First-principles data

Within r²SCAN with spin–orbit coupling, holes in La2GeWO8 (I-4) (remark: The holes are so heavy that they may hop rather than move in bands, which the calculation assumes) is found to have a maximum PF/τ at room temperature of 17 ×10¹⁰ W/(m K² s), a maximum PF/τ at 600 K of 18 ×10¹⁰ W/(m K² s) and a maximum PF/τ at 900 K of 17 ×10¹⁰ W/(m K² s).

Hole transport in NaInO₂ (R3̄m) was studied in HSE06 with spin–orbit coupling, where its maximum PF/τ at room temperature equals 65 ×10¹⁰ W/(m K² s), its maximum PF/τ at 600 K equals 89 ×10¹⁰ W/(m K² s) and its maximum PF/τ at 900 K equals 91 ×10¹⁰ W/(m K² s).

Within r²SCAN with spin–orbit coupling, Y₃Pd₂Si₃ (Cmcm) (remark: The undoped crystal's own electrons and holes change the coefficient by 10 μV/K or more up to 10²¹ per cm³ at 300 K, up to 10²¹ at 600 K and up to 10²¹ at 900 K, and the second set's often at heavier doping and lower temperature too. Those values hang on the overlap, and on giving electrons and holes the same relaxation time. HSE06 gives these bands no gap) is found to have a c-axis electrical conductivity per relaxation time σ/τ of the undoped material at room temperature of 42 ×10¹⁸ per Ω m s, a c-axis electrical conductivity per relaxation time σ/τ of the undoped material at 600 K of 42 ×10¹⁸ per Ω m s and a c-axis electrical conductivity per relaxation time σ/τ of the undoped material at 900 K of 44 ×10¹⁸ per Ω m s.

MnGaF5 (C2/c) was studied in r²SCAN+U and HSE06, where its electronic contribution to the dielectric constant equals 2.17, its ε_ionic equals 6.26, its refractive index equals 1.47, its birefringence equals 0.012, its normal-incidence reflectivity from ε∞ equals 0.036 and its electronic polarizability αe equals 5.97 Å³ per formula unit.

HfSeS (P3m1) (at 600 K) was studied in r²SCAN+rVV10, where its median group velocity vg of the heat carriers in the direction of maximum thermal conductivity equals 2.2 km s⁻¹ and its median τ of heat-carrying phonons along the κ_max direction equals 8.9 ps.

sodalite-type Mg₄P₆N₁₂S was studied in r²SCAN, where its second-order elastic constant C11 equals 232 GPa, its second-order elastic constant C12 equals 114 GPa and its second-order elastic constant C44 equals 94.8 GPa.

Hole transport in marcasite-type RuTe₂ was studied in HSE06 with spin–orbit coupling, where its maximum PF/τ at room temperature equals 4.8 ×10¹⁰ W/(m K² s), its maximum PF/τ at 600 K equals 13 ×10¹⁰ W/(m K² s) and its maximum PF/τ at 900 K equals 23 ×10¹⁰ W/(m K² s).

AgP15 (P-1) was studied in r²SCAN with spin–orbit coupling (remark: The undoped crystal's own electrons and holes change the coefficient by 10 μV/K or more up to 10¹⁸ per cm³ at 900 K, and the second set's often at heavier doping and lower temperature too. Those values hang on the gap, and on giving electrons and holes the same relaxation time. r2SCAN usually makes a gap too narrow. HSE06 gives these bands a gap of 1.64 eV), where its undoped electrical conductivity over relaxation time along the best-conducting direction at 600 K equals 0.00013 ×10¹⁸ per Ω m s, its undoped electrical conductivity over relaxation time along the best-conducting direction at 900 K equals 0.010 ×10¹⁸ per Ω m s, its second-highest principal conductivity over scattering time at 600 K without doping equals 8.4e-05 ×10¹⁸ per Ω m s, its second-highest principal conductivity over scattering time at 900 K without doping equals 0.0067 ×10¹⁸ per Ω m s, its σ/τ (no doping, third principal direction, T = 600 K) equals 5.5e-05 ×10¹⁸ per Ω m s and its σ/τ (no doping, third principal direction, T = 900 K) equals 0.0037 ×10¹⁸ per Ω m s.